Simulation summary

According to DFT-r2SCAN, Ba3MgGeN4 (space group #52) has an average Bader volume of Ba of 25.1 Å^3, an average Bader volume of Mg of 5.7 Å^3, an average Bader volume of Ge of 9.8 Å^3 and an average Bader volume of N of 19.0 Å^3.
At the r2SCAN+U level, Co10Ge3O16 (space group #166) shows an average Bader volume of Co of 8.9 Å^3, an average Bader volume of Ge of 7.3 Å^3 and an average Bader volume of O of 11.7 Å^3.
According to DFT-r2SCAN, RbK2GdNb2O8 (space group P-3m1) has an average Bader volume of Rb of 26.9 Å^3, an average Bader volume of K of 19.5 Å^3, an average Bader volume of Gd of 14.6 Å^3, an average Bader volume of Nb of 11.7 Å^3 and an average Bader volume of O of 18.8 Å^3.
At the DFT-r2SCAN level, In2Mo2O7(SeO3)2·H2O (space group #15) shows an average Bader volume of In of 11.7 Å^3, an average Bader volume of Mo of 9.5 Å^3, an average Bader volume of H of 1.9 Å^3, an average Bader volume of Se of 16.9 Å^3 and an average Bader volume of O of 15.0 Å^3.
At the r2SCAN+rVV10 level, Ra5SiI5 (space group C2/m) shows an average Bader volume of Ra of 36.7 Å^3, an average Bader volume of Si of 58.1 Å^3 and an average Bader volume of I of 58.6 Å^3.
At the DFT-r2SCAN level, KTiHF6 (space group P1) shows an average Bader volume of K of 19.5 Å^3, an average Bader volume of Ti of 6.7 Å^3, an average Bader volume of H of 0.9 Å^3 and an average Bader volume of F of 16.0 Å^3.
According to r2SCAN+U, Sr3Fe2O5Cl2 (space group I4/mmm) has an average Bader volume of Sr of 16.4 Å^3, an average Bader volume of Fe of 8.0 Å^3, an average Bader volume of O of 13.2 Å^3 and an average Bader volume of Cl of 27.7 Å^3.
According to DFT-r2SCAN, Ti3Nb2Al3 (space group #71) has an average Bader volume of Ti of 12.8 Å^3, an average Bader volume of Nb of 19.5 Å^3 and an average Bader volume of Al of 18.8 Å^3.